Compound, Symmetry, Case, Functional, Remark, Result
hydroxylated w-ZnO(0001) with a bridging OH coverage of 5.6 nm⁻², -, "C atom (in C2H5; bonded to 3 H and C) of reacted GaEt3 (split into C4H10Ga (on O) and C2H5 (on Zn)), surface coverage 0.92 nm⁻²", r2SCAN ΔSCF on r2SCAN+rVV10 geometries, "its lab check passed, but had no case like this; the slab has an unscreened polarization field; the slab's own field lowers the top's lines by roughly 0.2 eV against the substrate's; other products may be lower", "EB(C 1s) (adsorbate-free surface E_vac = 0, calibrated to one experimental line) 287.56 eV"
Ni2 Si1, Pnma, "Br bound to the Si vacancy, Br coordinated by 10 Ni, vacancy formation energy included, Br referenced to Br2 gas and removed Si to elemental Si", RPBE on rescaled r2SCAN geometries, not checked against measurements, solution energy E_sol excluding zero-point energy 4.38 eV; energy of dissolution (r2SCAN ZPVE included) 4.40 eV
the gas-phase ligand exchange ReF6 + Al(C2H5)3 → Re(C2H5)F5 + Al(C2H5)2F, -, -, transition-state theory with Eckart tunneling on ωB97M-V//ωB97X-D3(BJ), not checked against measurements; strong spin-orbit coupling is left out, decadic logarithm of the fraction of reactive collisions in the infinite-pressure limit at 100 °C -8.6; decadic logarithm of the fraction of reactive collisions in the infinite-pressure limit at 200 °C -8.2; decadic logarithm of the fraction of reactive collisions in the infinite-pressure limit at 300 °C -7.8; decadic logarithm of the fraction of reactive collisions in the infinite-pressure limit at 400 °C -7.6
amorphous oxide of In and Zn in the atomic ratio 1:2, -, "In atom (bonded to 5 O; 3.88 Å from the defect) at an O vacancy (charge 0; the missing O was bonded to 1 In and 3 Zn; nearest metals Zn at 1.5 Å, Zn at 1.7 Å, Zn at 1.8 Å, In at 2.8 Å and In at 2.9 Å)", r2SCAN, not checked against measurements; a learned potential made the glass; with the core hole its sign may differ, "In 1s binding energy shift in the initial-state approximation, relative to the In mean in the pristine film 0.06 eV; In 1s binding energy shift in the initial-state approximation, relative to the same atom without the defect 0.04 eV"
amorphous In-Ga-Zn oxide (In:Ga:Zn = 4:2:3), -, "In atom (neighbours O at 2.07, 2.12, 2.13, 2.16 and 2.34 Å; nearest metal Zn at 3.11 Å; 5.35 Å from the defect) at an O vacancy holding one H (charge 0; as H on metal; the missing O was bonded to 3 In; nearest metals In at 2.1 Å, In at 2.2 Å, In at 2.3 Å, Ga at 3.0 Å and Zn at 3.4 Å)", LAK on r2SCAN geometries, a learned potential made the glass; it may ionize in a larger cell; this form is never the stable one in HSE06, s-projected atomic spin population (PAW sphere) 0.003 electrons; on-site p spin magnetisation within the PAW radius 0.000 electrons; on-site d spin population (PAW sphere) 0.001 electrons
4H-SiC, P6_3mc, "Rh atom occupying a Si lattice site, 4H, q = -1, S = 1, Si(h) site, approx. Cs symmetry", r2SCAN on HSE06 geometries, the ground state is unsure, sum of C atomic spin populations 0.81 electrons; sum of Rh atomic spin populations 0.86 electrons; sum of Si atomic spin populations 0.34 electrons
"amorphous mixed oxide of indium, gallium and zinc in the atomic proportions 1:2:1", -, "Ga atom (with a share of the trapped electrons; neighbours O at 1.87, 1.90 and 1.98 Å; nearest metal In at 2.66 Å; 1.6 Å from the defect) at an O vacancy (charge 0; the missing O was bonded to 1 In and 2 Ga; nearest metals Ga at 1.6 Å, In at 1.9 Å, Ga at 2.4 Å, Zn at 2.8 Å and In at 3.6 Å)", r2SCAN ΔSCF, not checked against measurements; a learned potential made the glass, Ga 2p core-level binding energy shift relative to the Ga average in the defect-free film -0.41 eV
gas-phase ion-pair formation e⁻ + SbH2(OSiMe3) → SbH2⁻ + OSiMe3⁺ (rearranged) + e⁻, -, -, ωB97M-V//ωB97X-D3(BJ), not checked against measurements, thermochemical threshold Eth(0 K) 8.01 eV
h-BN, -, "Be-Si pair (Be_{B}–Si_{B}), at the measured lattice, charge +1, spin 1/2, about C1 symmetry, nucleus: Be with 3 N at 1.55 to 1.58 Å, part of the defect, 1.58 Å from the atom with the most spin", HSE06, -, isotropic part of the beryllium-9 hyperfine coupling tensor 3.83 MHz; ⁹Be anisotropic hyperfine parameter b (A∥ = a + 2b) -1.02 MHz; quadrupole interaction constant eQV_zz/h for ⁹Be 2.38 MHz; EFG asymmetry (Vxx − Vyy)/Vzz 0.35; site spin magnetisation (Voronoi-cell integration) 0.000 electrons; s-projected spin magnetization within the atom's PAW sphere -0.003 electrons
"amorphous mixed oxide of indium, gallium and zinc in the atomic proportions 1:3:6", -, "In atom (bonded to 5 O; 3.65 Å from the defect) at an O vacancy with one H 2.9 Å away (charge -1; as H on metal; the missing O was bonded to 1 Ga and 2 Zn; the metals nearest to the vacant site are Ga at 1.5 Å, Zn at 1.7 Å, Zn at 1.8 Å, Zn at 2.7 Å and Ga at 3.3 Å)", HSE06 on r2SCAN geometries, "such values missed their lab check, which had only other elements; a learned potential made the glass; metals trap two of the electrons, and in HSE06 such forms are almost never as stable as charge +1; the sign means little, as η is near 1", ¹¹⁵In quadrupolar coupling constant C_Q -137 MHz
bare Co(0001), -, "ordered monolayer of the alkyne C12H5F17 (R-C≡CH → RCC* + ½ H2, R = 1H,1H,2H,2H-perfluorodecyl), 3.17 molecules per nm², 1 per cell", rev-vdW-DF2, this kind of calculation missed its lab check, "monolayer thickness (top atom of the uncoated surface to top atom of the molecules, excluding H) 12.0 angstrom"
amorphous oxide of In and Zn in the atomic ratio 1:1, -, "O atom (neighbours Zn at 2.04 Å (which has 4 O), Zn at 2.05 Å (4 O), Zn at 2.07 Å (4 O), In at 2.07 Å (4 O); 2.31 Å from the defect) at an O vacancy (charge +2; the missing O was bonded to 2 In and 2 Zn; nearest metals In at 2.1 Å, In at 2.2 Å, Zn at 2.4 Å, Zn at 2.7 Å and Zn at 3.3 Å)", r2SCAN with half a core hole, such values missed their lab check; a learned potential made the glass, O K-edge XAS onset shift vs. the same atom in the defect-free structure -1.09 eV; E_centroid(with defect) − E_centroid(without defect) for the same atom's O K-edge absorption 0.07 eV
α-cristobalite SiO2(101) with a trimethylsiloxy grafting density of 2.4 nm⁻² and 2.4 OH groups per nm², -, "band of the Si-O stretch of OH bonded to Si (mixed with the motion of the slab's own bonds; 2 modes per cell) at the reacting site before the step O-H* + HfCl4 → O-HfCl3* + HCl, computational cell 1.6 nm² in area", PBEsol, "not checked against measurements; one of several forms of this termination; rough, from few k-points", total in-plane IR intensity per cell (both components added) 180 km/mol
additional O atom in a-W39Si23N38, -, "in one cell, at the highest saddle of the easiest endless path, with nearby atoms Si 1.70, Si 1.81, N 2.34 Å away", r2SCAN, a learned potential made the glass, atoms-in-molecules (AIM) net charge on the O atom -1.57 e; approximate volume change per added O atom 5.2 Å3; max. host atom displacement (Si moves most) 0.98 angstrom
amorphous In-Ga-Zn oxide (In:Ga:Zn = 3:1:1), -, "O atom (bonded to 1 In, 1 Ga and 1 Zn; 3.83 Å from the defect) at an O vacancy holding two H (charge +2; as one H on metal and a hydroxyl; the missing O was bonded to 2 In and 1 Ga; nearest metals Ga at 1.7 Å, In at 2.3 Å, In at 2.9 Å, In at 3.3 Å and Zn at 3.4 Å)", r2SCAN, such values missed their lab check; a learned potential made the glass; includes a lasting rearrangement of the glass, C_Q (e²qQ/h) of ¹⁷O 5.23 MHz; electric-field-gradient (EFG) asymmetry η 0.66
Si(100)-(2×1):Br with one Br per dimer atom, -, "etch step (*Si)2(*SiBr)SiBr + H2O(g) → (*Si)2(*SiBr)Si(OH) + HBr(g) (H2O replacing Br), simulation box with 1.18 nm² in-plane area", r2SCAN+rVV10, -, ΔE_ZPE of adsorption into the pre-reaction state 0.05 eV; ZPE(separated products) − ZPE(separated reactants) -0.07 eV
Mo, Im-3m, "ordered alloy with Ag substituting for 1 of 16 Mo atoms, uncharged Mo15Ag ordered cell, symmetry Pm-3m, pulled along [100] under uniaxial stress", r2SCAN, -, transverse strain along [010] at 1% tensile strain -0.3 %; transverse strain along [010] at 2.5% tensile strain -0.7 %; transverse strain along [010] at 5% tensile strain -1.4 %; transverse strain along [010] at 7.5% tensile strain -2.1 %; transverse strain along [010] at 10% tensile strain -2.9 %; transverse strain along [010] at 11.2% tensile strain -3.3 %
reactant complex of the gas-phase protolysis Nb(N(CH3)2)5 + CH3CH(CH3)OH → Nb(CH3CH(CH3)O)(N(CH3)2)4 + HN(CH3)2, -, S = 0, ωB97X-D3(BJ), -, hydrogen–nitrogen distance for the bond that the reaction forms 2.55 angstrom; Mayer bond order (MBO) of the H–N bond created during the reaction 0.00
Mg1 O1, Fm-3m, "F-N pair (F_{O}–N_{O}), spin-1/2 center with charge +1 and roughly C2 symmetry", DD-PBE0 on HSE06 geometries, -, sum of F atomic spin populations 0.00 electrons; sum of Mg atomic spin populations 0.07 electrons; sum of N atomic spin populations 0.80 electrons; sum of O atomic spin populations 0.13 electrons
clean Nb(110) surface after uptake of 4.3 S atoms/nm², -, "periodic surface cell, 0.92 nm² in area", r2SCAN+rVV10, this method missed its lab check on level shifts, electron work function 5.04 eV; change in surface work function compared with the surface before modification 0.35 eV
zb-BeO:Zn with Zn on 41.7% of cation sites, -, "no applied stress, one SQS realization with cell contents Be28Zn20O48", r2SCAN+rVV10, not checked against measurements, cell length a 4.101 angstrom
"antipolar Pbca phase of ZrO2 with La and Mo substituted on 6.25% and 3.12% of the cation sites, respectively", -, "no applied stress, one SQS realization with cell contents Zr29La2MoO64", LDA, not checked against measurements, smallest pseudocubic lattice constant 5.025 angstrom; intermediate pseudo-cubic cell parameter 5.063 angstrom; pseudocubic long-axis length 5.229 angstrom
B on Si's site with added H near the interface of nitrided SiO2 on the polar faces of 4H-SiC, -, "4H-SiC (0001) Si-face/SiO2 after nitridation, interface 1, 3.7 Å into the 4H-SiC", HSE06, one site in one model; not checked against measurements, "passivation reaction energy Er w.r.t. H2 molecules, with the Fermi energy at the centre of the 4H-SiC band gap (negative values exothermic) -1.01 eV"
substitutional Cu (on Si sites) at the Σ9 (221)[1-10] symmetric tilt grain boundary of cubic fluorite CoSi2, -, Γ = 1/1.27 atoms/nm², PBEsol, not checked against measurements, "Rice-Wang strengthening energy per solute atom (positive = strengthening, negative = embrittling), solute left at its as-cleaved site 0.26 eV"